{"compound": "glassy Fe70B24P6", "method": "DFT (r2SCAN)", "remark": "a learned potential made the glass; this method failed its lab check", "phonon contribution to the thermal conductivity at room temperature [W/m·K]": 0.83}
{"compound": "amorphous Fe55B20Co20Y5", "method": "DFT (r2SCAN)", "remark": "a learned potential made the glass", "specific heat capacity in the harmonic approximation at 500 K [J/g·K]": 0.477, "specific heat capacity in the harmonic approximation at 600 K [J/g·K]": 0.485}
{"compound": "glassy Fe68P19B13", "method": "DFT (r2SCAN)", "remark": "a learned potential made the glass", "specific heat capacity in the harmonic approximation at 500 K [J/g·K]": 0.520, "specific heat capacity in the harmonic approximation at 600 K [J/g·K]": 0.529}
{"compound": "amorphous Zn78W15In7 oxide", "method": "r2SCAN+rVV10", "remark": "a learned potential made the glass; this method failed its lab check; its conductivities tend to be low", "thermal conductivity (Allen-Feldman, 600 K) [W/m·K]": 0.791}
{"compound": "69.5HfO2-23.5SiO2-7Y2O3 glass (mol%)", "method": "r2SCAN+rVV10", "remark": "a learned potential made the glass", "specific heat capacity in the harmonic approximation at 500 K [J/g·K]": 0.387, "specific heat capacity in the harmonic approximation at 600 K [J/g·K]": 0.402}
{"compound": "Zr33.33O66.67 glass", "system": "phosphorus at the oxygen position, mean value for the sites sampled", "method": "hybrid DFT (HSE06)", "remark": "this method missed its lab check; a learned potential made the glass", "vertical transition level (0 → +1) relative to the valence band maximum [eV]": 2.04, "vertical charge transition level below the CBM, charge 0 to +1 [eV]": 3.17, "vertical transition level (0 → -1) relative to the valence band maximum [eV]": 4.28, "vertical charge transition level below the CBM, charge 0 to -1 [eV]": 0.93, "vertical transition level (-1 → 0) relative to the valence band maximum [eV]": 1.74, "vertical charge transition level below the CBM, charge -1 to 0 [eV]": 3.47}
{"compound": "Sr20Ti20O60 glass", "method": "r2SCAN+rVV10", "remark": "a learned potential made the glass", "density [g/cm^3]": 4.22}
{"compound": "35HfO2-35TiO2-30ZrO2 glass (mol%)", "method": "r2SCAN+rVV10", "remark": "a learned potential made the glass", "specific heat capacity in the harmonic approximation at 100 K [J/g·K]": 0.156, "specific heat capacity in the harmonic approximation at 150 K [J/g·K]": 0.243, "specific heat capacity in the harmonic approximation at 200 K [J/g·K]": 0.312, "specific heat capacity in the harmonic approximation at 250 K [J/g·K]": 0.364, "specific heat capacity in the harmonic approximation at room temperature [J/g·K]": 0.402, "specific heat capacity in the harmonic approximation at 400 K [J/g·K]": 0.451}
{"compound": "68Al2O3-32Lu2O3 glass (mol%)", "method": "r2SCAN+rVV10", "remark": "a learned potential made the glass; this method failed its lab check; its conductivities tend to be low", "thermal conductivity (Allen-Feldman, 100 K) [W/m·K]": 0.381, "thermal conductivity (Allen-Feldman, 150 K) [W/m·K]": 0.575, "thermal conductivity (Allen-Feldman, 200 K) [W/m·K]": 0.726, "thermal conductivity (Allen-Feldman, 250 K) [W/m·K]": 0.838, "thermal conductivity (Allen-Feldman, 400 K) [W/m·K]": 1.03, "thermal conductivity (Allen-Feldman, 500 K) [W/m·K]": 1.09}
{"compound": "glassy Fe76B13Zr11", "method": "DFT (r2SCAN)", "remark": "a learned potential made the glass", "mass density [g/cm^3]": 7.30}
{"compound": "34.2Ga2O3-38.9SiO2-26.8WO3 glass (mol%)", "method": "r2SCAN+rVV10", "remark": "a learned potential made the glass", "clamped-ion relative permittivity": 2.87, "static permittivity εs": 7.35}
{"compound": "amorphous Hf41La37Sc22 oxide", "method": "r2SCAN+rVV10", "remark": "a learned potential made the glass", "clamped-ion relative permittivity": 4.26, "static permittivity εs": 23.4}
{"compound": "88.3GeO2-11.7Bi2O3 glass (mol%)", "method": "r2SCAN+rVV10", "remark": "a learned potential made the glass", "specific heat capacity in the harmonic approximation at 100 K [J/g·K]": 0.186, "specific heat capacity in the harmonic approximation at 150 K [J/g·K]": 0.260, "specific heat capacity in the harmonic approximation at 200 K [J/g·K]": 0.317, "specific heat capacity in the harmonic approximation at 250 K [J/g·K]": 0.362, "specific heat capacity in the harmonic approximation at room temperature [J/g·K]": 0.397, "specific heat capacity in the harmonic approximation at 400 K [J/g·K]": 0.446}
{"compound": "63TiO2-28.3ZrO2-8.7Ta2O5 glass (mol%)", "method": "r2SCAN+rVV10", "remark": "a learned potential made the glass", "mass density [g/cm^3]": 5.105, "Young's modulus [GPa]": 127.453, "⟨CN_cation⟩": 5.938, "avg. bond length [angstrom]": 2.004, "formation energy per atom [eV/atom]": -3.338}
{"compound": "amorphous Si64Al27Ti9 oxide", "method": "r2SCAN+rVV10", "remark": "a learned potential made the glass; this method failed its lab check; its conductivities tend to be low", "thermal conductivity (Allen-Feldman, 600 K) [W/m·K]": 1.04}
{"compound": "Hf0.57Al0.43O1.506N0.186 glass", "method": "r2SCAN with HSE06's shift", "remark": "a learned potential made the glass", "theoretical optical band gap Eg from the Tauc plot [eV]": 4.562, "n(633 nm)": 2.003}
{"compound": "amorphous Ni60Nb31Mo9", "method": "DFT (r2SCAN)", "remark": "a learned potential made the glass; this method failed its lab check", "thermal conductivity κ at 100 K [W/m·K]": 2.29, "thermal conductivity κ at 150 K [W/m·K]": 3.27, "thermal conductivity κ at 200 K [W/m·K]": 4.19, "thermal conductivity κ at 250 K [W/m·K]": 5.09, "thermal conductivity κ at 400 K [W/m·K]": 7.77, "thermal conductivity κ at 500 K [W/m·K]": 9.56}
{"compound": "66.7Ta2O5-33.3GeO2 glass (mol%)", "method": "r2SCAN+rVV10", "remark": "a learned potential made the glass", "specific heat capacity in the harmonic approximation at 100 K [J/g·K]": 0.137, "specific heat capacity in the harmonic approximation at 150 K [J/g·K]": 0.200, "specific heat capacity in the harmonic approximation at 200 K [J/g·K]": 0.248, "specific heat capacity in the harmonic approximation at 250 K [J/g·K]": 0.285, "specific heat capacity in the harmonic approximation at room temperature [J/g·K]": 0.313, "specific heat capacity in the harmonic approximation at 400 K [J/g·K]": 0.352}
{"compound": "Si0.56Al0.37Zr0.07O1.656N0.106 glass", "method": "r2SCAN+rVV10", "remark": "a learned potential made the glass", "clamped-ion relative permittivity": 2.66, "static permittivity εs": 6.58}
{"compound": "amorphous InGaZnO4", "system": "In vacancy, mean over sites", "method": "DFT (r2SCAN)", "remark": "the same calculation in HSE06 failed its lab check; a learned potential made the glass", "ε(−2/−1) − Ev [eV]": 1.13, "ε(−3/−2) − Ev [eV]": 0.80, "ε(−3/−1) − Ev [eV]": 0.97}
{"compound": "84.9SnO2-3.8Al2O3-3.8In2O3-7.5ZnO glass (mol%)", "method": "r2SCAN+rVV10", "remark": "a learned potential made the glass; this method failed its lab check; its conductivities tend to be low", "thermal conductivity (Allen-Feldman, 600 K) [W/m·K]": 0.941}
{"compound": "glassy Fe41Co38P21", "method": "DFT (r2SCAN)", "remark": "a learned potential made the glass; this method failed its lab check", "phonon contribution to the thermal conductivity at room temperature [W/m·K]": 0.83}
{"compound": "Ge33S37Se30 glass", "method": "r2SCAN+rVV10", "remark": "a learned potential made the glass", "mass density [g/cm^3]": 3.381, "Young's modulus [GPa]": 16.582, "mean coordination number": 2.657, "avg. bond length [angstrom]": 2.299, "formation energy per atom [eV/atom]": -0.249}
{"compound": "In40O60 glass", "system": "selenium at the indium position", "method": "hybrid DFT (HSE06)", "remark": "this method failed its lab check; a learned potential made the glass; often metastable", "std. dev. of the +1/0 charge transition level (above VBM, over sites) [eV]": 0.06}
{"compound": "94.2SiO2-5.8Na2O glass (mol%)", "method": "r2SCAN+rVV10", "remark": "a learned potential made the glass", "mass density [g/cm^3]": 2.323, "Young's modulus [GPa]": 69.722, "⟨CN_cation⟩": 4.173, "avg. bond length [angstrom]": 1.740, "formation energy per atom [eV/atom]": -2.921}
{"compound": "glassy Zr62W38", "method": "DFT (r2SCAN)", "remark": "a learned potential made the glass; this method failed its lab check", "total thermal conductivity (300 K) [W/m·K]": 5.73, "κe at room temperature [W/m·K]": 5.19, "phonon contribution to the thermal conductivity at room temperature [W/m·K]": 0.54}
{"compound": "amorphous Si24Ag20S56", "method": "r2SCAN+rVV10", "remark": "a learned potential made the glass; this method failed its lab check; its conductivities tend to be low", "thermal conductivity (Allen-Feldman, 100 K) [W/m·K]": 0.195, "thermal conductivity (Allen-Feldman, 150 K) [W/m·K]": 0.229, "thermal conductivity (Allen-Feldman, 200 K) [W/m·K]": 0.248, "thermal conductivity (Allen-Feldman, 250 K) [W/m·K]": 0.260, "thermal conductivity (Allen-Feldman, 400 K) [W/m·K]": 0.277, "thermal conductivity (Allen-Feldman, 500 K) [W/m·K]": 0.282}
{"compound": "74.6SnO2-17.3ZnO-8.1Ga2O3 glass (mol%)", "method": "r2SCAN with HSE06's shift", "remark": "a learned potential made the glass", "n(633 nm)": 2.050}
{"compound": "50.6SiO2-20.5Al2O3-28.9SrO glass (mol%)", "method": "r2SCAN+rVV10", "remark": "a learned potential made the glass", "Cahill-Watson-Pohl minimum thermal conductivity at room temperature [W/m·K]": 0.98, "high-temperature limit of the Cahill-Pohl minimum thermal conductivity [W/m·K]": 1.1, "longitudinal speed of sound [km/s]": 5.43, "transverse speed of sound [km/s]": 3.07}
{"compound": "Si33Se57Te10 glass", "method": "DFT (r2SCAN)", "remark": "a learned potential made the glass", "ε(0)": 6.321}
{"compound": "amorphous Si54Al31P15 oxide", "method": "DFT (r2SCAN)", "remark": "a learned potential made the glass", "ε(0)": 4.375}
{"compound": "63.9Nb2O5-24.6SiO2-11.5TiO2 glass (mol%)", "method": "r2SCAN+rVV10", "remark": "a learned potential made the glass; the cells have voids", "specific heat capacity in the harmonic approximation at 500 K [J/g·K]": 0.619, "specific heat capacity in the harmonic approximation at 600 K [J/g·K]": 0.645}